Q: What does RPA@r2SCAN give for cubic Cr6PdRh [Pm-3]?
A: The E_mix (ref. Cr3Rh and Cr3Pd, both Pm-3n) is 5.069 meV/atom.